Computed values

According to HSE06, a Ga vacancy with added 3 H near the interface of amorphous SiO2 on amorphous InGaZnO4 (model 2) (z = 2.4 Å into amorphous InGaZnO4, with z = 0 at interface 1) (remark: one site in one model; includes a wider rearrangement of the stack; an unsure charge correction; not checked against measurements) has a binding energy (positive if bound) relative to 3 separate atoms of interstitial H 5.0 Å into the amorphous InGaZnO4 (Fermi level at the VBM of amorphous InGaZnO4) of -0.23 eV.